Simulation summary

## TiNbW2Al12 in Fmmm, Hg_Al defect (next to 8 Al, 1 Nb, 1 Ti and 2 W), 1 out of 24
DFT-PBEsol results
a: 7.588 angstrom
unit-cell parameter b: 7.628 angstrom
unit-cell edge length c: 16.91 angstrom
average bond length at the dopant site (12 nearest neighbors): 2.826 angstrom
ΔV_atom/V_atom: 0.897 %

## CdI2-type GeI2 in P-3m1, sheet, 1 layer
rev-vdW-DF2 results
electron affinity: 3.9 eV

## TaW7N8 in Pm, V_W^{0} defect (site 1 of 7), 32 atoms/cell
r2SCAN+D3(BJ)-ATM+SOC results
D(E) averaged from about 0.4 eV below to about 0.4 eV above E_F: 0.362 states/eV per atom

## ordered Zr0.25Ti0.75N in Pm-3m, vanadium replacing zirconium, 1 out of 4
DFT-r2SCAN results
D(E) averaged from about 0.4 eV below to about 0.4 eV above E_F: 0.424 states/eV per atom